Simulation summary

According to GGA-PBEsol, Ga2NbSbO8 in Cm (on the lattice of Al2NbSbO8) (remark: without LO-TO splitting) has a top optical phonon of 978 cm-1.
According to GGA-PBE, ZrMoCN in R3m (remark: without LO-TO splitting) has a top optical phonon of 619 cm-1.
At the GGA-PBE level, PtNi7Ge7Si in Cm (under biaxial strain of +0.8% in the (001) plane) shows a density of states within about 0.4 eV of the Fermi level of 0.317 states/eV per atom.
According to GGA-PBEsol, TaNbO5 in Pm (under biaxial strain of +2% in the (001) plane) has an energy relative to the unstrained cell of 15.19 meV/atom and a mean in-plane stress, positive in tension of 9.027 GPa.
According to PET-OMAD-S (machine-learned potential), MoNb2N3 in P-3m1 has an energy of formation of -0.86 eV/atom.
According to r2SCAN meta-GGA, ZrMoN2 in P3m1 (shear strain of +2.25% between the [0001] and [1-100] directions) has a mean distance to the nearest neighbour of 2.212 Å, a shortest distance from Mo to its first shell of neighbours of 2.185 Å and a longest distance from Mo to its first shell of neighbours of 2.230 Å.
According to GGA-PBEsol, CrNbN2 in R-3m has a volume of 9.4 Å³/atom.
At the MEAM (force field) level, wurtzite AlN in P63mc (+0.75% shear strain between [0001] and [1-100]) shows an energy relative to the unstrained cell of 0.127 meV/atom and a shear stress of 0.519 GPa.